Calculated properties

Within HSE06, an erbium-for-silicon substitution (Er_Si) in ordered Ge0.25Si0.75 [P-4m2, no. 115] (ordered alloy, Wyckoff position 2g with 2 Si and 2 Ge neighbors at an average distance of 2.38 Å) is found to have a distance from the Er atom to its nearest neighbour, Ge (charge +1) of 2.69 Å, a displacement of the Er atom from the lattice site (charge +1) of 0.90 Å, a distance from the Er atom to its nearest neighbour, Si (charge 0) of 2.64 Å, a displacement of the Er atom from the lattice site (charge 0) of 1.45 Å, a distance from the Er atom to its nearest neighbour, Si (charge -1) of 2.80 Å and a displacement of the Er atom from the lattice site (charge -1) of 0.91 Å.